{"formula": "TiWAl4", "sg": "Amm2", "case": "(010) surface, 9.6 Å film", "xc": "LDA", "average DOS within approximately ±0.2 eV of the Fermi level [states/eV per atom]": 0.678}
{"formula": "PbGaY", "sg": "P6̄2m, hexagonal", "xc": "PBEsol", "remark": "doubtful", "average DOS within approximately ±0.2 eV of the Fermi level [states/eV per atom]": 0.514}
{"formula": "SnNiCu₂(100) surface", "sg": "Pmmn, orthorhombic", "case": "6.4 Å film", "xc": "PW91", "average DOS within approximately ±0.2 eV of the Fermi level [states/eV per atom]": 0.544}
{"formula": "Ag₃Ni", "case": "(111) slab, about 9 Å thick", "xc": "PBEsol", "remark": "doubtful", "average DOS within approximately ±0.2 eV of the Fermi level [states/eV per atom]": 0.543}
{"formula": "TiZrSi₄(010) surface", "sg": "Pmmn, orthorhombic", "case": "5.4 Å film", "xc": "r2SCAN", "remark": "doubtful", "average DOS within approximately ±0.2 eV of the Fermi level [states/eV per atom]": 0.446}
{"formula": "NiRuSi₄(101) surface", "sg": "P4/mmm, tetragonal", "case": "12.7 Å film", "xc": "r2SCAN+rVV10", "remark": "doubtful: the cells may differ in a second way, such as a distortion that only some of them made, so their differences needn't come from the stated change", "average DOS within approximately ±0.2 eV of the Fermi level [states/eV per atom]": 0.285}
{"formula": "NiCoSi₄(100) surface", "sg": "C2/m, monoclinic", "case": "6.2 Å film", "xc": "PBEsol", "remark": "doubtful: the k-mesh, or the interpolation on it, may be too coarse", "average DOS within approximately ±0.2 eV of the Fermi level [states/eV per atom]": 0.227}
{"formula": "CuLa₂Si(110) surface", "sg": "P4/mmm, tetragonal", "case": "10.3 Å film", "xc": "LDA", "average DOS within approximately ±0.2 eV of the Fermi level [states/eV per atom]": 0.769}
{"formula": "β-brass (ZnCu)", "case": "(110) slab, 6.3 Å film", "xc": "PBE", "average DOS within approximately ±0.2 eV of the Fermi level [states/eV per atom]": 0.374}
{"formula": "CaSb₂(010) surface", "sg": "P2₁/m, monoclinic", "case": "10.7 Å film", "xc": "PBE+D3(BJ)", "average DOS within approximately ±0.2 eV of the Fermi level [states/eV per atom]": 0.610}
{"formula": "rutile WO2", "sg": "P42/mnm", "case": "(100) surface, 10.0 Å film", "xc": "WC", "average DOS within approximately ±0.2 eV of the Fermi level [states/eV per atom]": 0.333}
{"formula": "SnAgAu₂(112̄0) surface", "sg": "P6̄m2, hexagonal", "case": "4.2 Å film", "xc": "rev-vdW-DF2", "average DOS within approximately ±0.2 eV of the Fermi level [states/eV per atom]": 0.427}
{"formula": "InBi", "case": "(100) film, about 7 Å thick, with Sb for the outermost Bi", "xc": "PBE", "average DOS within approximately ±0.2 eV of the Fermi level [states/eV per atom]": 0.587}
{"formula": "Pt2Mo-type Ni₂V(010) surface", "case": "8.8 Å film", "xc": "PBEsol", "average DOS within approximately ±0.2 eV of the Fermi level [states/eV per atom]": 1.290}
{"formula": "Fe₂BaPAs", "sg": "I4mm, tetragonal", "xc": "r2SCAN", "average DOS within approximately ±0.2 eV of the Fermi level [states/eV per atom]": 0.533}
{"formula": "AlRu₂Ta(110) surface", "sg": "P4/mmm, tetragonal", "case": "6.5 Å film", "xc": "PBEsol", "average DOS within approximately ±0.2 eV of the Fermi level [states/eV per atom]": 0.753}
{"formula": "2H-NbSe2", "sg": "P63/mmc", "xc": "rev-vdW-DF2", "average DOS within approximately ±0.2 eV of the Fermi level [states/eV per atom]": 0.933}
{"formula": "rock-salt TiN(001) surface", "sg": "Fm3̄m, cubic", "case": "10.4 Å film", "xc": "PBE", "average DOS within approximately ±0.2 eV of the Fermi level [states/eV per atom]": 0.427}
{"formula": "Al₁₂Mn(001) surface", "sg": "Im3̄, cubic", "case": "7.4 Å film", "xc": "r2SCAN", "average DOS within approximately ±0.2 eV of the Fermi level [states/eV per atom]": 0.372}
{"formula": "WC-type TaC", "xc": "PBE", "average DOS within approximately ±0.2 eV of the Fermi level [states/eV per atom]": 0.839, "average Fermi velocity [10⁵ m/s]": 3.632}
{"formula": "NiCoFe₂(100) surface", "sg": "Imm2, orthorhombic", "case": "3.7 Å film", "xc": "LDA", "average DOS within approximately ±0.2 eV of the Fermi level [states/eV per atom]": 1.227, "spin polarization near E_F [%]": -68.43, "largest atomic spin magnetic moment [μ_B]": 3.067}
{"formula": "Si₃CGe₂(112̄0) surface", "sg": "P3m1, trigonal", "case": "7.3 Å film", "xc": "PBEsol", "average DOS within approximately ±0.2 eV of the Fermi level [states/eV per atom]": 0.232}
{"formula": "RhO₂(100) surface", "sg": "P4₂/mnm, tetragonal", "case": "4.5 Å film", "xc": "LDA", "average DOS within approximately ±0.2 eV of the Fermi level [states/eV per atom]": 1.057}
{"formula": "MnP-type CrP(100) surface", "case": "10.6 Å film", "xc": "PBEsol", "remark": "doubtful", "average DOS within approximately ±0.2 eV of the Fermi level [states/eV per atom]": 0.961}